Calculated properties

4H-CSi [P6<sub>3</sub>mc], C<sub>Si</sub>–H<sub>i</sub> center, at a hexagonal (h) Si lattice site, total spin moment 0 μB in the +1 charge state and 1 μB in the 0 charge state, a metastable rather than ground state in the +1 charge state by DD-r²SCAN (remark: such barriers missed their lab check, and real ones can be far lower) => Marcus barrier height for electron trapping at the defect with charge +1 1.97 eV, hole capture barrier E<sub>b</sub> (classical, CCD, initial charge state q = 0) 0.94 eV, Marcus barrier for valence-band hole capture by the 0 charge state 0.95 eV
monoclinic HfO<sub>2</sub>, Se<sub>O</sub> center, O sublattice position coordinated by 4 Hf atoms, mean separation 2.20 Å, total spin magnetization 0 μB (charge state +6), 1 μB (charge state +5), metastable state of the +6 defect by HISS (remark: it has rearranged away from the named sites; one charge is never the lowest (negative U); an unsure charge correction; other motions may carry the capture; the carrier changes its orbital on the way; one vibration describes it poorly; such barriers missed their lab check, and real ones can be far lower) => Marcus barrier height for electron trapping at the defect with charge +6 0.61 eV
monoclinic Ga<sub>2</sub>O<sub>3</sub>, C<sub>i</sub> center, total magnetization (μB): 0 for q = +2, 1 for q = +1 by HISS (remark: one charge is never the lowest (negative U); the host also self-traps holes; from an extrapolated curve; such barriers missed their lab check, and real ones can be far lower) => Marcus barrier for valence-band hole capture by the +1 charge state 1.32 eV
Si, Va<sub>Si</sub>–H<sub>i</sub> center, total magnetization (μB): 0 for q = +1, 1 for q = 0 by DD-r²SCAN (remark: the carrier changes its orbital on the way; such barriers missed their lab check, and real ones can be far lower) => Marcus barrier height for electron trapping at the defect with charge +1 1.44 eV, hole capture barrier E<sub>b</sub> (classical, CCD, initial charge state q = 0) 0.00 eV, Marcus barrier for valence-band hole capture by the 0 charge state 0.00 eV